DFT results

With HSE, we obtain for Ba on Hf's site next to Zr on Hf's site in monoclinic HfO2 (P21/c) (charge -1, spin 1/2, about C1 symmetry, nucleus: Hf with 7 O at 2.00 to 2.74 Å, 2.74 Å from the atom with the most spin) (remark: this charge is never the stable one; the isotropic part lacks core polarization) a ¹⁷⁷Hf A-tensor eigenvalue of smallest magnitude of -14.8 MHz, a ¹⁷⁷Hf principal hyperfine coupling constant (middle by magnitude) of -15.7 MHz and a largest-magnitude principal value of the ¹⁷⁷Hf hyperfine tensor of -16.0 MHz.